Simulation summary

[r2SCAN] PbFCl-type YOCl: net spin moment = 0.00 μB/atom
[r2SCAN] Dy₂MgTiO₆ in Pm, #6 (remark: 4f moments left out): net spin moment = 0.00 μB/atom
[r2SCAN+rVV10] α-GeTe in R3m: net spin moment = 0.00 μB/atom
[revTPSS] VFe3 in Fm-3m: net spin moment = 1.24 μB/atom
[HSE06] IrPSe in P2₁3, #198: net spin moment = 0.00 μB/atom
[r2SCAN+rVV10] ZnAlSbTe in P3m1, #156: net spin moment = 0.00 μB/atom
[r2SCAN+rVV10] BiWO4F in P21/c: net spin moment = 0.00 μB/atom
[r2SCAN+rVV10] CsRbMgCd₂Te₄ in Pbam, #55: net spin moment = 0.00 μB/atom
[r2SCAN+rVV10] K₂GeSb₂ in Ibam, #72: net spin moment = 0.00 μB/atom
[r2SCAN+U] MgNiP₂O₇ in C2, #5: net spin moment = 0.00 μB/atom
[r2SCAN+D4] GeSe in R3̄m, #166: net spin moment = 0.00 μB/atom
[r2SCANh] Ga₂Se₅ in P2₁2₁2, #18: net spin moment = 0.00 μB/atom